Simulation summary

compound & symmetry & functional & formation energy [eV per atom] \\
\hline
As$_{2}$Te$_{2}$Se & Immm, No. 71 & r²SCAN+SOC & 0.06 \\